- BaCaBi2Sb2 (Cm): r2SCAN+D3(BJ) (remark: doubtful: it includes the strain energy of another functional's geometry) formation energy -0.61 eV per atom
- Cs2AuBiI6 (P4/mmm): DFT-r2SCAN formation energy -1.02 eV per atom
- CdHgSSe (P3m1): DFT-r2SCAN formation energy -0.47 eV per atom
- Al4 Se3 Te3 (P2/m, No. 10): DFT (LDA) (remark: doubtful: it includes the strain energy of another functional's geometry) formation energy -0.59 eV per atom